DFT-r2SCAN run on an O vacancy with added S near the interface of amorphous SiO2 on amorphous InGaZnO4 (model 2), 1.2 Å into the amorphous InGaZnO4 from interface 1 (remark: one site in one model; a metastable level in HSE06; the glass itself may hold the carrier; its depth differs with its charge; the same calculation in HSE06 missed its lab check) finished: transition level above valence band of amorphous InGaZnO4 (+2/+1) = 1.13 eV
TASK run on nitrogen on the oxygen site near the interface of a-Al2O3 on a-InGaZnO4, distance from interface 1 into the amorphous InGaZnO4: 2.5 Å (remark: one site in one model; the glass itself may hold the carrier; a nearby site is lower; a lower state of another sort isn't counted; includes a wider rearrangement of the stack; the same calculation in HSE06 missed its lab check) finished: transition level above valence band of amorphous InGaZnO4 (+2/+1) = 0.69 eV